First-principles data

[PBEsol] Fe3Pd4Pt (space group I4/mmm), on the lattice of Fe3Co4Pt: electronic density of states near the Fermi level (within about 0.2 eV) = 1.139 states/eV per atom, near-EF spin polarization = -40.82 %, highest spin magnetic moment among all atomic sites = 2.826 μ_B